Simulation summary

Within GGA-PBEsol, a (001)-oriented tetragonal SnAu$_{8}$ surface (I4/mmm, tetragonal) (4.1 Å film) is found to have a WF of 5.12 eV.
Within GGA-PBEsol, a (010)-oriented monoclinic Y$_{6}$C$_{2}$NTe$_{3}$ surface (C2/m, monoclinic) (16.9 Å film) is found to have a WF of 3.32 eV.
Within r²SCAN, a (100)-oriented tetragonal Cu$_{4}$YAs$_{2}$ surface (P4$_{2}$/mnm, tetragonal) (11.0 Å film) is found to have a WF of 4.63 eV.
Within HSE, a thin (100)-oriented layer of AgMgSr (about 8 Å thick (on the ordered crystal's own axes), with Cu for the outermost Ag) is found to have a WF of 3.16 eV.
Within GGA-PBEsol, a (11$\bar{2}$0)-oriented hexagonal AuLaSi surface (P$\bar{6}$m2, hexagonal) (6.5 Å film) is found to have a WF of 3.81 eV.
a (100)-oriented tetragonal Sn$_{2}$InMg$_{7}$ surface (I4/mmm, tetragonal) (4.8 Å film) was studied in r2SCAN+D3(BJ), where its WF equals 3.73 eV.
a (010)-oriented monoclinic RbFrO$_{4}$ surface (C2/m, monoclinic) (8.5 Å film) was studied in r2SCAN+D3(BJ)-ATM, where its WF equals 3.66 eV.
a (010)-oriented orthorhombic GaRu$_{2}$V$_{2}$ surface (Cmcm, orthorhombic) (10.6 Å film) was studied in GGA-PBEsol, where its WF equals 5.09 eV.
Within optPBE-vdW, a (101)-oriented tetragonal Zn$_{4}$AgSr$_{5}$ surface (P4/mmm, tetragonal) (14.9 Å film) is found to have a WF of 3.21 eV.
a (100)-oriented tetragonal Cu$_{2}$LuSi$_{2}$ surface (I4/mmm, tetragonal) (7.7 Å film) was studied in HSEsol+SOC, where its WF equals 4.37 eV.
a (001)-oriented monoclinic NbZrO$_{4}$ surface (C2/m, monoclinic) (6.4 Å film) was studied in HISS (remark: doubtful: a missing or small moment may come from starting with too little spin, or none), where its WF equals 1.84 eV.
Within r²SCAN, a (100)-oriented orthorhombic Mo$_{2}$ZrB$_{4}$ surface (Immm, orthorhombic) (7.8 Å film) is found to have a WF of 4.32 eV.
The (110) surface of Ir4Al (I4/m) (8.5 Å film) was studied in HSE, where its WF equals 5.09 eV.
a (11$\bar{2}$0)-oriented trigonal Ni$_{2}$LaMgP$_{2}$ surface (P$\bar{3}$m1, trigonal) (4.0 Å film) was studied in HSE, where its WF equals 3.32 eV.
A thin (001)-oriented layer of Nb$_{8}$TaTi$_{2}$ (about 12 Å thick (on the ordered crystal's own axes)) was studied in GGA-PBEsol, where its WF equals 3.76 eV.
a (100)-oriented tetragonal ScSbTe surface (I4/mmm, tetragonal) (8.3 Å film) was studied in r2SCAN+D3(BJ) (remark: doubtful: the cell isn't fully relaxed), where its WF equals 4.33 eV.